Formula  Space group  Method  Smallest direct bandgap in single-shot GW (G₀W₀) with spin–orbit effects [eV]  Theoretical G0W0+SOC direct–fundamental gap difference [eV]
BeAl2GeN4  #7  G0W0@r2SCAN (with r2SCAN's spin-orbit coupling added)  6.01  0.00